| crystal | symmetry | case | expt. | theory | remark | result |
|---|---|---|---|---|---|---|
| ScTaO4 (scandium orthotantalate) | I4_1md | constrained to the GaTaO4 lattice | - | MN12-SX | - | calculated minimum direct band gap 5.548 eV |
| In2Hf | P4/mmm | - | - | rVV10 | - | calculated band gap 0.00 eV |
| MoMgSrBaO6 | F-43m | at p = 5 GPa | - | r2SCAN+SOC | - | volume per atom 12.4 Å3/atom |
| 4H-carborundum | - | - | bulk modulus 220 GPa (4H, 300 K, adiabatic, from measured elastic constants) | GGA-PBEsol | - | compression modulus 223 GPa |
| Al3NiPtRu | P4mm | - | - | PBEsol+DMFT | - | largest screened d-shell local moment in the paramagnetic phase 0.033 μB; highest instantaneous on-site magnetic moment of the d electrons 1.346 μB; quasiparticle mass renormalisation 1.091 |
| MgPb3Se2Te2 | R3m | +1% (10-10) biaxial strain | - | HSE | - | volume per atom 30.1 Å3/atom |
| Zn2Be2STe3 | P-4m2 | - | - | MACE-MPA-0 (machine-learned potential) | - | frequency of the lowest Γ-point optical mode (negative values denote imaginary frequencies) 38.63 cm^-1 |
| Cd2ZrO4 | Imma | - | - | r2SCAN+D3(BJ) | - | E_form -2.27 eV atom⁻¹ |
| AlWTaTi | P4mm | - | - | GGA-PBEsol | - | D(E) averaged from about 0.2 eV below to about 0.2 eV above E_F 0.573 states/eV per atom; mean Fermi velocity ⟨v_F⟩ 2.859 10⁵ m/s; G_H 80.41 GPa; isotropic Young's modulus in the Voigt–Reuss–Hill (VRH) scheme 209.4 GPa; elastic stiffness coefficient c11 274.4 GPa; elastic stiffness coefficient c12 147.6 GPa |
| InSr2NaI4Br2 | P1 | - | - | GGA-PBEsol | - | average electron effective mass 0.88 m_e |
| Ga5InP3Sb3 | P3m1 | - | - | MACE-MPA-0 (machine-learned potential) | without LO-TO splitting | top zone-centre optical mode 331 cm^-1 |
| Zn7S3Te4 | Imm2 | - | - | GGA-PBEsol | - | volume per atom 23.9 Å3/atom |
| BaHSBr | P63mc | - | - | r2SCAN+D3(BJ)-ATM | - | volume per atom 29.3 Å3/atom |
| GaPt2Zr | P6_3/mmc | - | - | HSEsol | without LO-TO splitting | top zone-centre optical mode 230 cm^-1 |
| TiCu4TeS3 | Cm | - | - | HSE | - | largest normal-mode wavenumber at the simulation cell's Brillouin-zone center 442.5 cm^-1; energy of mixing ΔE_mix (reference states: Cu4TiS4 and Cu4TiTe4, both in space group I-42m) 16.58 meV per atom |
| NaLiBe2P2 | P-3m1 | - | - | HSE | - | lattice parameter a 3.642 angstrom; c-axis length 8.042 angstrom; mass per unit volume 1.975 g/cm3; average distance from each atom to its closest neighbor 2.367 angstrom; mean interatomic distance between sodium and its 12 nearest neighbouring atoms 3.069 angstrom |
| ZnCs2Cl4F | P4/mmm | - | - | GGA-PBEsol | - | calculated band gap 0.00 eV |
| CuAgHgSiTe4 | I-4 | - | - | PET-OMat-S (machine-learned potential) | - | G_H 16.34 GPa; isotropic Young's modulus in the Voigt–Reuss–Hill (VRH) scheme 43.44 GPa; largest normal-mode wavenumber at the simulation cell's Brillouin-zone center 326.0 cm^-1; energy of mixing ΔE_mix (reference states: Cu2HgSiTe4 and Ag2HgSiTe4, both in space group I-42m) 0.597 meV per atom; Voigt-Reuss-Hill Poisson ratio ν_VRH 0.329; longitudinal sound velocity v_l (polycrystalline) 3.220 km s⁻¹ |
| NbZr2C | P-6m2 | - | - | BEEF-vdW | - | D(E) averaged from about 0.2 eV below to about 0.2 eV above E_F 1.029 states/eV per atom |
| D022 tantalum trialuminide | - | -1.5% biaxial strain in (100), no Poisson relaxation | - | r²SCAN | - | D(E) averaged from about 0.2 eV below to about 0.2 eV above E_F 0.144 states/eV per atom; strain-induced change in total energy 7.864 meV per atom; average in-plane stress (σ_xx + σ_yy)/2 (tensile > 0) -5.580 GPa |
| CaRb2Cl2I2 | I4/mmm | at p = 6 GPa | - | r2SCAN+D4 | without LO-TO splitting | top zone-centre optical mode 409 cm^-1 |
| Sn2MoSc3N2 | P3m1 | - | - | MACE-MPA-0 (machine-learned potential) | without LO-TO splitting | top zone-centre optical mode 430 cm^-1 |
| CaMgGe | F-43m | - | - | r²SCAN | - | mass per unit volume 2.949 g/cm3; average distance from each atom to its closest neighbor 2.926 angstrom; lattice parameter a 6.758 angstrom; Ge-site bond length averaged over the 8 nearest neighbours 2.926 angstrom |
| B4P2AsSb | R3m | at 6 GPa | - | OFR2 | - | calculated minimum direct band gap 1.685 eV |